Simulation summary

r2SCAN+rVV10 gives rubidium potassium gold arsenide (RbKAuAs) in Pbcm a density of 5.45 g/cm³, an energy above competing phases of 2 meV/atom and a cohesive energy of 2.75 eV/atom. PBE predicts that chromium titanium tantalum oxide (CrTiTaO₆) in P4₂nm has a net moment of 0.00 μB/atom. r2SCAN gives KFe₄Bi₁₂ intermetallic in Im-3 a density of 9.61 g/cm³, an energy above competing phases of 231 meV/atom, a cohesive energy of 2.59 eV/atom and a states at Fermi level of 0.58 per eV per atom. r2SCAN+U predicts that V₂SiO₄ in Pmma has a density of 4.36 g/cm³ and an energy above competing phases of 80 meV/atom. In experiments on WTe2 (Pmn21), the formation enthalpy is -38 kJ/mol (single crystal, 298.15 K, fluorine combustion calorimetry). r2SCAN+rVV10 gives tungsten ditelluride in Pa-3 (without spin polarization) an energy of formation of 0.41 eV/atom. r2SCAN gives HfRhBi intermetallic in F-43m a volume of 21.6 Å³/atom. r2SCAN+rVV10 predicts that YCCl in C2/m has an energy of formation of -1.54 eV/atom. As measured, CoAs3 (Im-3) has a density of 6.5 g/cm³ (cubic). r2SCAN gives skutterudite cobalt triarsenide a density of 6.83 g/cm³, an energy above competing phases of -77 meV/atom and a cohesive energy of 3.62 eV/atom.